Within rev-vdW-DF2, a neutral Se vacancy (site 2 of 2) in Sn2S3Se (Cm) (24-atom cell, from the pure elements) is found to have an energy of formation of 1.28 eV.

Within GGA-PBE, Nb2C (P-3m1) is found to have a DOS near E_F (about ±0.2 eV) of 0.461 states/eV per atom.

In experiments on ZrO2 (monoclinic, P21/c), the mean surface energy is 3.4 J/m² (surface enthalpy, anhydrous surface, averaged over facets, calorimetry on nanoparticles). rutile-type ZrO2(001) (slab thickness = 6.5 Å) was studied in LAK (remark: doubtful: it includes the strain energy of another functional's geometry), where its surface energy σ equals 1.62 J/m^2.

MoP(11-20) (P-6m2) (slab thickness = 4.8 Å) was studied in r²SCAN, where its WF equals 4.82 eV.

Within GGA-PBE, PdNiGeSi (P21/m) is found to have a DOS near E_F (about ±0.2 eV) of 0.366 states/eV per atom.

In6P4SbAs (C222) was studied in PET-OMAD-S (machine-learned potential), where its Voigt–Reuss–Hill shear modulus equals 26.17 GPa, its Young's modulus E in the Hill approximation equals 68.15 GPa, its highest Γ-point phonon frequency of the simulation cell equals 315.8 cm⁻¹, its energy relative to the composition-weighted average of In3P2As and In3P2Sb in their I-4m2 forms equals 2.643 meV atom⁻¹, its ν_VRH equals 0.302 and its calculated Vickers hardness (empirical relation) equals 3.951 GPa.

An ultrathin sheet of γ-InSe (2 monolayers) was studied in r2SCAN+D3(BJ), where its hole conductivity effective mass (directional harmonic mean) equals 2.944 m₀.

Cs2TeBrCl5 (I4mm) was studied in GGA-PBEsol, where its bulk modulus K equals 11 GPa.

Within r²SCAN, ordered MgSn0.5Si0.5N2 (P21) (remark: doubtful) is found to have a hole conductivity effective mass (directional harmonic mean) of 1.855 m₀.

BiSbS3 (C2/m) was studied in PET-OMAD-S (machine-learned potential) (remark: doubtful: it includes the strain energy of another functional's geometry), where its formation enthalpy equals -0.27 eV/atom.

ordered Zr0.5Ti0.5O2(100) (Pmma) (slab thickness = 7.8 Å) was studied in GGA-PBEsol, where its surface energy σ equals 0.76 J/m^2.

An ultrathin sheet of Zn2PBr (R3m) (thickness 1 layer) was studied in PBE+D3(BJ), where its energy of cleavage equals 0.30 J/m^2.